Calculated properties

r2SCAN+U predicts that KBaPuBr6 [P4_2nm] has a ΔHf of -2.14 eV per atom.
r2SCAN+rVV10 predicts that Y5BiSb4 [R-3m] has a ΔHf of -1.35 eV per atom.
r2SCAN+rVV10 gives Ba4PdPtCl2 [P2/m] a ΔHf of -1.50 eV per atom.
In the lab, AgGaSe2 (I-42d) shows a formation enthalpy of -239.4 kJ/mol, or -0.6203 eV/atom (298 K, EMF). r2SCAN+rVV10 predicts that silver gallium selenide (AgGaSe2) [Pmn2_1] has a ΔHf of -0.42 eV per atom.